According to transition-state theory on HSE06-D3(BJ)//r2SCAN+rVV10, AlCl3 adsorbed on amorphous Si3N4 with 4.3 NH2 and 4.3 NH per 100 Å² of surface (1.16 nm² cell) (remark: not checked against measurements; one patch of a glass that a learned potential made; the slab has a lower form) has a Arrhenius activation energy of molecular desorption (250 °C) of 2.62 eV, a log10 of the rate constant of molecular desorption in s⁻¹ (150 °C) of -14.2, a log10 of the rate constant of molecular desorption in s⁻¹ (250 °C) of -8.2, a log10 of the rate constant of molecular desorption in s⁻¹ (350 °C) of -4.2 and a log10 of the rate constant of molecular desorption in s⁻¹ (450 °C) of -1.3.
At the transition-state theory on r2SCAN+rVV10 level, 1-octanethiol adsorbed on a-SiO2 with a surface OH coverage of 4.1 per nm² (2.90 nm² cell) (remark: not checked against measurements; one patch of a glass that a learned potential made; the slab has a lower form) shows a Arrhenius activation energy of molecular desorption (250 °C) of 0.92 eV, a log10 of the prefactor of molecular desorption in s⁻¹ (250 °C) of 18.4, a log10 of the rate constant of molecular desorption in s⁻¹ (150 °C) of 7.4, a log10 of the rate constant of molecular desorption in s⁻¹ (250 °C) of 9.5, a log10 of the rate constant of molecular desorption in s⁻¹ (350 °C) of 10.9 and a log10 of the rate constant of molecular desorption in s⁻¹ (450 °C) of 11.9.
At the transition-state theory on optB88-vdW//r2SCAN+rVV10 level, bis(ethylcyclopentadienyl)ruthenium adsorbed on a full inhibitor layer of 3-hexyne (bound by hexyne → C6H9* + ½ H2; 3.4 per nm²), less one molecule per cell, on clean W(110) (1.48 nm² cell) (remark: not checked against measurements; with estimated vibrations) shows a Arrhenius activation energy of molecular desorption (250 °C) of 0.95 eV, a log10 of the rate constant of molecular desorption in s⁻¹ (150 °C) of 6.9, a log10 of the rate constant of molecular desorption in s⁻¹ (250 °C) of 9.1 and a log10 of the rate constant of molecular desorption in s⁻¹ (350 °C) of 10.5.
According to transition-state theory on r2SCAN+rVV10, bis(acetylacetonato)dioxomolybdenum adsorbed on a full inhibitor layer of bis(dimethylamino)dimethylsilane (bound by SiMe2(NMe2)2 → SiC6H17N2* + ½ H2; 2.0 per nm²), less one molecule per cell, on clean Mo(110) (1.54 nm² cell) (remark: not checked against measurements; with estimated vibrations) has a Arrhenius activation energy of molecular desorption (250 °C) of 5.85 eV, a log10 of the prefactor of molecular desorption in s⁻¹ (250 °C) of 22.2, a log10 of the rate constant of molecular desorption in s⁻¹ (150 °C) of -47.4, a log10 of the rate constant of molecular desorption in s⁻¹ (250 °C) of -34.1 and a log10 of the rate constant of molecular desorption in s⁻¹ (350 °C) of -25.1.
At the transition-state theory on optB88-vdW//r2SCAN+rVV10 level, trichloro(cyclopentadienyl)hafnium adsorbed on a full inhibitor layer of acetylacetone (enol) (bound by Hacac → C5H7O2* + ½ H2; 2.5 per nm²) on bare Ru(0001) (1.57 nm² cell) (remark: not checked against measurements; with estimated vibrations) shows a Arrhenius activation energy of molecular desorption (250 °C) of 0.75 eV, a log10 of the rate constant of molecular desorption in s⁻¹ (150 °C) of 8.8, a log10 of the rate constant of molecular desorption in s⁻¹ (250 °C) of 10.6 and a log10 of the rate constant of molecular desorption in s⁻¹ (350 °C) of 11.7.
According to transition-state theory on HSE06-D3(BJ)//r2SCAN+rVV10, tetrakis(tert-butoxo)hafnium adsorbed on a full inhibitor layer of acetylacetone (enol) (bound by Hacac + OH* → C5H7O2* + H2O; 3.3 per nm²), less one molecule per cell, on a-HfO2 with a surface OH coverage of 6.7 per nm² (1.19 nm² cell) (remark: not checked against measurements; crowded by its periodic images; one patch of a glass that a learned potential made; with estimated vibrations) has a Arrhenius activation energy of molecular desorption (250 °C) of 0.85 eV, a log10 of the rate constant of molecular desorption in s⁻¹ (150 °C) of 10.6 and a log10 of the rate constant of molecular desorption in s⁻¹ (250 °C) of 12.6.
At the transition-state theory on HSE06-D3(BJ)//r2SCAN+rVV10 level, butanal adsorbed on a-Al2O3 with a surface OH coverage of 7.2 per nm² (1.11 nm² cell) (remark: not checked against measurements; includes a surface proton's move; one patch of a glass that a learned potential made; the slab has a lower form) shows a Arrhenius activation energy of molecular desorption (250 °C) of 1.03 eV, a log10 of the rate constant of molecular desorption in s⁻¹ (150 °C) of 5.7, a log10 of the rate constant of molecular desorption in s⁻¹ (250 °C) of 8.1, a log10 of the rate constant of molecular desorption in s⁻¹ (350 °C) of 9.7 and a log10 of the rate constant of molecular desorption in s⁻¹ (450 °C) of 10.8.
At the transition-state theory on optB88-vdW//r2SCAN+rVV10 level, MoOCl4 adsorbed on a full inhibitor layer of butanethiol (bound by BuSH → C4H9S* + ½ H2; 5.6 per nm²), less one molecule per cell, on clean TiN(100) (1.78 nm² cell) (remark: not checked against measurements; it binds more strongly between the inhibitors; rates may be too high at low temperature; the adsorbed precursor is ionized, so this holds only at about one per cell; the reference layer relaxed to a lower form; with estimated vibrations) shows a Arrhenius activation energy of molecular desorption (400 °C) of 1.19 eV, a log10 of the rate constant of molecular desorption in s⁻¹ (250 °C) of 5.1, a log10 of the rate constant of molecular desorption in s⁻¹ (400 °C) of 7.7 and a log10 of the rate constant of molecular desorption in s⁻¹ (550 °C) of 9.3.